Simulation summary

formula	space group	functional	volume [Å³/atom]
Sr2CaPbTe4	P2/m, #10	DFT-PBEsol	34.3